Computed values

r²SCAN+rVV10//rev-vdW-DF2 gives the reaction Ru(C6H6)(chd)* → Ru(cyclo[CCHCHCHCHCH])(chd)* + H* on Al-terminated RuAl(100) precovered with 4.3 C2H5 per nm² (1.61 nm² cell, chd: 1,3-cyclohexadiene) (remark: the same calculation in rev-vdW-DF2 missed its lab check on clean surfaces' barriers; the barrier may be too high, as the path starts above the reactants' lowest state; the barrier may be too low, as DFT didn't follow the whole path) an activation barrier relative to the adsorbed reactant of 1.69 eV, an E$_{TS}$ relative to the gas-phase reactant of 1.04 eV and a difference in gas-referenced transition-state energy between the covered and clean surfaces (covered − clean) of 0.85 eV.
optB88-vdW//rev-vdW-DF2 gives the reaction Ni(CH3C(O)CHC(CH2)O)(acac)* → Ni(acac)* + CH3C(O)CHC(CH2)O* on Si-terminated NiSi2(111) (acac: acetylacetonate) (remark: the same calculation in rev-vdW-DF2 missed its lab check; the barrier may be far too high, as the path may not begin at the reactant's lowest pose) an activation barrier relative to the adsorbed reactant of 0.51 eV.
RPBE//rev-vdW-DF2 predicts that Hf(NH$_3$)F* → Hf(NH$_3$)* + F* on Hf/N-terminated HfN(100) has an activation barrier relative to the adsorbed reactant of 1.02 eV.
rev-vdW-DF2 predicts that MoO$_2$Br$_2$(a) → MoOBr$_2$(a) + O(a) on Si-terminated t-MoSi$_2$(112) predosed to a coverage of 6.5 Br atoms/nm² (lateral cell area: 1.24 nm²) (remark: this method missed its lab check on clean surfaces' barriers; the surface itself rearranges; it may split as it lands; the layer has a lower arrangement that the search missed; the saddle has no imaginary mode on a rigid slab) has an activation barrier relative to the adsorbed reactant of 1.13 eV.
rev-vdW-DF2 predicts that the reaction CH3OH* → CH2OH* + H* on Mo(321) precovered with 3.6 N(CH3)2 per nm² (1.11 nm² cell) (remark: this method missed its lab check on clean surfaces' barriers) has an activation barrier relative to the adsorbed reactant of 0.82 eV, a reverse activation energy relative to the separately adsorbed products of 1.04 eV, an E$_{TS}$ relative to the gas-phase reactant of 0.45 eV and a difference in gas-referenced transition-state energy between the covered and clean surfaces (covered − clean) of 0.83 eV.
RPBE//rev-vdW-DF2 gives the step CH$_3$OH* → CH$_3$O* + H* on DMBD-precovered Ru(10$\bar{1}$5) (1.2 DMBD/nm²) (1.69 nm² cell, dmbd: 2,3-dimethylbutadiene) an activation barrier relative to the adsorbed reactant of 0.62 eV and a reverse activation energy relative to the separately adsorbed products of 1.51 eV.
rev-vdW-DF2 gives the reaction HI* → H* + I* on Ir(111) precovered with 3.1 acac per nm² (1.61 nm² cell, acac: acetylacetonate) (remark: this method missed its lab check on clean surfaces' barriers; the layer has a lower arrangement that the search missed; the barrier may be far too high, as the path may not begin at the reactant's lowest pose; the layer rearranges into a higher form than its reference, and a lower one may exist; the search may have missed a lower arrangement of the layer; the saddle is mainly another motion than the bond's breaking) an activation barrier relative to the adsorbed reactant of 0.58 eV and an E$_{TS}$ relative to the gas-phase reactant of 0.34 eV.
rev-vdW-DF2 gives Cl atom transfer from adsorbed Al(C$_2$H$_5$)Cl to the Al-terminated NiAl(100) surface, leaving Al(C$_2$H$_5$)* (remark: this method missed its lab check) an activation barrier relative to the adsorbed reactant of 0.11 eV.
RPBE//rev-vdW-DF2 predicts that the reaction Al(MeCp)Cl* → AlCl* + (MeCp)* on Al-terminated D023-ZrAl3(110) has an activation barrier relative to the adsorbed reactant of 0.45 eV.
RPBE//rev-vdW-DF2 predicts that the reaction Rh(Me-amd)(CO)2* → Rh(Me-amd)(CO)* + CO* on Rh(111) precovered with 23.5 B per nm² (1.57 nm² cell, Me-amd: N,N'-dimethylacetamidinate) (remark: the surface itself rearranges; an adsorbed state may be short-lived; the layer has a lower arrangement that the search missed; the search may have missed a lower arrangement of the layer) has an activation barrier relative to the adsorbed reactant of 0.98 eV.
RPBE//rev-vdW-DF2 predicts that the reaction TiCpCl2* → TiCl2* + (Cp)* on Si-terminated TiSi(210) (axes b < c < a) (remark: DFT didn't follow the whole path) has an activation barrier relative to the adsorbed reactant of 1.11 eV.
RPBE//rev-vdW-DF2 gives dissociation of adsorbed SiH$_3$Cl into SiH$_3$* and Cl* on Si-terminated CoSi$_2$(111) bearing 3.4 acetylacetonate per nm² (1.49 nm² cell, acac: acetylacetonate) (remark: the layer has a lower arrangement that the search missed; the surface itself rearranges; the layer rearranges into a higher form than its reference, and a lower one may exist; only an estimate, as no saddle converged; the reactant is unbound in this method, so this means little) an activation barrier relative to the adsorbed reactant of 1.56 eV.
optB88-vdW//rev-vdW-DF2 gives the step CH$_2$NH* → CH$_2$* + NH* on the (001) surface of η2-CuAl (b < c < a) with Al/Cu termination (remark: the same calculation in rev-vdW-DF2 missed its lab check) an activation barrier relative to the adsorbed reactant of 1.60 eV and an E$_{TS}$ relative to the gas-phase reactant of -0.70 eV.
optB88-vdW//rev-vdW-DF2 predicts that SiHF* → SiH* + F* on Si-terminated ZrSi$_2$(021) (c < a < b) (remark: the same calculation in rev-vdW-DF2 missed its lab check; the barrier may be too low, as DFT didn't follow the whole path) has an activation barrier relative to the adsorbed reactant of 0.54 eV.
RPBE//rev-vdW-DF2 gives the reaction N(CH3)2* → CH3NCH2* + H* on Si-terminated Mo3Si(110) precovered with 8.9 C per nm² (1.35 nm² cell) (remark: the surface itself rearranges; the barrier may be too high, as the path starts above the reactants' lowest state; the layer rearranges into a higher form than its reference, and a lower one may exist; may include a further rebuilding of the surface) an activation barrier relative to the adsorbed reactant of 1.61 eV and a reverse activation energy relative to the separately adsorbed products of 0.89 eV.
r²SCAN+rVV10//rev-vdW-DF2 predicts that the reaction Co(cyclo[C(CHCH3)CHCHCHCH])(EtCp)* → Co(EtCp)* + cyclo[C(CHCH3)CHCHCHCH]* on Co(0001) (remark: the same calculation in rev-vdW-DF2 missed its lab check; its magnetic state may differ from rev-vdW-DF2's; an adsorbate's ring lies on the surface, and has nearly left its metal) has an activation barrier relative to the adsorbed reactant of 0.62 eV.
rev-vdW-DF2 predicts that the surface reaction SiBr$_2$N(CH$_3$)$_2$(a) → N(CH$_3$)$_2$(a) + SiBr$_2$(a) on (Sc,Si)-terminated ScSi(010) in the c < a < b axis convention (remark: this method missed its lab check; only an estimate, as no saddle converged; further bonds break past the saddle) has an activation barrier relative to the adsorbed reactant of 0.61 eV.
optB88-vdW//rev-vdW-DF2 predicts that the reaction Ti(N(CH3)2)2Cl2* → Ti(N(CH3)2)2Cl* + Cl* on Si-terminated C54-TiSi2(111) precovered with 5.1 I per nm² (lateral cell area: 1.36 nm²) (remark: the same calculation in rev-vdW-DF2 missed its lab check on clean surfaces' barriers; the barrier may be too high, as the path starts above the reactants' lowest state; the layer rearranges into a higher form than its reference, and a lower one may exist) has an activation barrier relative to the adsorbed reactant of 0.36 eV.
optB88-vdW//rev-vdW-DF2 gives the reaction H2* → 2 H* on Al-terminated Al3Ta(110) precovered with 8.6 Cl per nm² (1.4 nm² cell) (remark: the same calculation in rev-vdW-DF2 missed its lab check on clean surfaces' barriers; the surface itself rearranges; the layer has a lower arrangement that the search missed; may include a further rebuilding of the surface; the saddle is mainly another motion than the bond's breaking) an activation barrier relative to the adsorbed reactant of 0.83 eV.
RPBE//rev-vdW-DF2 predicts that the Si$_3$H$_8$* → SiH$_3$SiHSiH$_3$* + H* elementary reaction on Si-terminated IrSi ((011) facet, axes b < a < c) with an Cl precoverage of 8.9 per nm² (lateral cell area: 1.57 nm²) (remark: the reactant is unbound in this method, so this means little) has an activation barrier relative to the adsorbed reactant of 1.96 eV.
rev-vdW-DF2 predicts that the reaction cyclo[C(CH3)(SiH2)CHCHCHCH]* → (MeCp)* + SiH2* on Si-terminated HfSi(210) (axes b < c < a) (remark: this method missed its lab check) has an activation barrier relative to the adsorbed reactant of 0.37 eV.
optB88-vdW//rev-vdW-DF2 predicts that Ta(CH$_3$O)(NH$_2$)* isomerization to Ta(CH$_3$OH)(NH)* on ε-TaN(10$\bar{1}$1) (N termination) (remark: the same calculation in rev-vdW-DF2 missed its lab check) has an activation barrier relative to the adsorbed reactant of 1.73 eV.
RPBE//rev-vdW-DF2 gives F atom transfer from adsorbed AlH$_2$F to the Al-terminated Ni$_2$Al$_3$(10$\bar{1}$1) surface, leaving AlH$_2$* an activation barrier relative to the adsorbed reactant of 0.36 eV and an E$_{TS}$ relative to the gas-phase reactant of -1.50 eV.
r²SCAN+rVV10//rev-vdW-DF2 gives the Pt(CH$_3$)$_2$(CO)* fragmentation step giving Pt(CH$_3$)$_2$* + CO* on an Pt(111) slab (remark: the same calculation in rev-vdW-DF2 missed its lab check) an activation barrier relative to the adsorbed reactant of 0.19 eV.